First-principles data

| Formula | Space group | Case | Method | Remark | Result |
|---|---|---|---|---|---|
| TiCu2 | P6/mmm | (10-10) surface, 10.9 Å film | optB86b-vdW | - | density of states within about 0.2 eV of the Fermi level 0.834 states/eV per atom |
| Pd3AuSn6 | R-3m | - | rev-vdW-DF2 | - | density of states within about 0.2 eV of the Fermi level 0.344 states/eV per atom |
| SnRh₅ | Cmmm | (010)-oriented surface, film thickness 11.6 Å | r2SCAN+SOC | - | density of states within about 0.2 eV of the Fermi level 1.231 states/eV per atom |
| Mo₄Ta₃ | R3̄m | (0001)-oriented surface, film thickness 13.0 Å | N12 | - | density of states within about 0.2 eV of the Fermi level 0.773 states/eV per atom |
| MoTaS₄ | Pmma | isolated sheet, 1 layer thick | HISS+SOC | - | density of states within about 0.2 eV of the Fermi level 0.248 states/eV per atom |
| Zr3Ti2Ag | P4/mmm | (110) surface, 8.7 Å film | r2SCAN+SOC | - | density of states within about 0.2 eV of the Fermi level 1.385 states/eV per atom |
| AlCuBaSi₂ | I4̄m2 | (100)-oriented surface, film thickness 8.7 Å | LDA | - | density of states within about 0.2 eV of the Fermi level 0.337 states/eV per atom |
| Mg4PdZn2 | - | (0001) film, about 7 Å thick (on the ordered crystal's own axes), with Li for the outermost Mg | PBEsol | - | density of states within about 0.2 eV of the Fermi level 0.492 states/eV per atom |
| Co₃Nb | - | (0001)-oriented film, ~14 Å thick, outermost Co replaced by Ir | HSEsol | - | density of states within about 0.2 eV of the Fermi level 0.502 states/eV per atom |
| HgSb₂ | I4₁/amd | (110)-oriented surface, film thickness 10.3 Å | HSE12s | doubtful | density of states within about 0.2 eV of the Fermi level 0.328 states/eV per atom |
| AlGa₂Ru₃ | Cmmm | (010)-oriented surface, film thickness 12.7 Å | HSE06 | - | density of states within about 0.2 eV of the Fermi level 0.711 states/eV per atom |
| WTa₂C₃ | I4/mmm | (110)-oriented surface, film thickness 8.8 Å | r2SCAN+rVV10 | - | density of states within about 0.2 eV of the Fermi level 0.421 states/eV per atom |
| Ru₂WV₃ | Cmmm | (010)-oriented surface, film thickness 6.4 Å | PBEsol | - | density of states within about 0.2 eV of the Fermi level 1.179 states/eV per atom |
| Rh₈Ti | - | (110)-oriented film, film thickness ~11 Å, {100}-oriented with respect to the parent cubic axes, Pd in place of the outermost Rh | PBEsol | - | density of states within about 0.2 eV of the Fermi level 1.100 states/eV per atom |
| Ni₈Pt₂Fe | C2/m | (100)-oriented surface, film thickness 12.3 Å | HISS | doubtful: the cells may be in different spin or electronic states, so their differences needn't come from the stated change | density of states within about 0.2 eV of the Fermi level 0.215 states/eV per atom; spin polarisation near the Fermi level 3.29 %; largest spin moment on one atom 3.291 μB |
| Pt2AuZn7 | P3m1 | (11-20) surface, 6.4 Å film | r2SCAN+D3(BJ)-ATM+SOC | doubtful | density of states within about 0.2 eV of the Fermi level 0.378 states/eV per atom |
| Ti₃Hf₂Ge₄ | P2₁/c | (010)-oriented surface, film thickness 13.7 Å | r2SCAN+SOC | - | density of states within about 0.2 eV of the Fermi level 0.680 states/eV per atom |
| ordered LaIn₀.₅Ga₀.₅ | Fm3̄m | (110)-oriented surface, film thickness 10.8 Å | v2-sregTM | - | density of states within about 0.2 eV of the Fermi level 0.793 states/eV per atom |
| Sn₂Al₂Ba₃ | Immm | (100)-oriented surface, film thickness 11.4 Å | HSE06 | - | density of states within about 0.2 eV of the Fermi level 0.637 states/eV per atom |
| Hf₃C₂N | P3̄m1 | (101̄0)-oriented surface, film thickness 11.2 Å | PBEsol | - | density of states within about 0.2 eV of the Fermi level 0.413 states/eV per atom |
| AlZn₂CaSi | I4̄m2 | (100)-oriented surface, film thickness 10.0 Å | PBEsol | - | density of states within about 0.2 eV of the Fermi level 0.402 states/eV per atom |
| Co₂IrHf₂ | - | (100)-oriented film, approximately 10 Å thick, indexed in the unit cell of the ordered structure | r2SCAN | - | density of states within about 0.2 eV of the Fermi level 0.792 states/eV per atom; spin polarisation near the Fermi level -10.71 %; largest spin moment on one atom 1.916 μB |
| ZnTi₄GeC₂ | P6̄m2 | - | LDA | - | density of states within about 0.2 eV of the Fermi level 0.518 states/eV per atom |
| AuNiSr₃ | C2/m | (110)-oriented surface, film thickness 12.0 Å | r2SCAN | - | density of states within about 0.2 eV of the Fermi level 0.819 states/eV per atom |
| Mg2B | C2/m | - | optB86b-vdW | - | density of states within about 0.2 eV of the Fermi level 0.315 states/eV per atom |
| IrRu₃ | Imm2 | - | LDA | - | density of states within about 0.2 eV of the Fermi level 0.817 states/eV per atom; mean Fermi velocity 5.798 10⁵ m/s |
| Zr2MoGe6 | C222 | (001) surface, 20.6 Å film | LDA | doubtful | density of states within about 0.2 eV of the Fermi level 0.420 states/eV per atom |
| SrBaGe₃ | Cmcm | (001)-oriented surface, film thickness 8.4 Å | PBEsol | - | density of states within about 0.2 eV of the Fermi level 0.444 states/eV per atom |
| Ra2YMoO6 | Fm-3m | (110) surface, 8.9 Å film | PBEsol | - | density of states within about 0.2 eV of the Fermi level 0.481 states/eV per atom |
| Ta4VMo | P4/mmm | - | PBEsol | - | density of states within about 0.2 eV of the Fermi level 1.179 states/eV per atom; shear modulus (Hill average) 69.59 GPa; Young's modulus (Hill average) 188.7 GPa; elastic constant C11 349.8 GPa; elastic constant C12 146.1 GPa; elastic constant C13 161.8 GPa |
| Al₃AgMn₂ | P4/mmm | (101)-oriented surface, film thickness 10.7 Å | HSE06 | - | density of states within about 0.2 eV of the Fermi level 0.304 states/eV per atom; spin polarisation near the Fermi level -20.23 %; largest spin moment on one atom 4.190 μB |
| Ni₆PdFe₃ | P2₁/m | (001)-oriented surface, film thickness 8.2 Å | r2SCAN | - | density of states within about 0.2 eV of the Fermi level 0.728 states/eV per atom; spin polarisation near the Fermi level -60.49 %; largest spin moment on one atom 3.262 μB |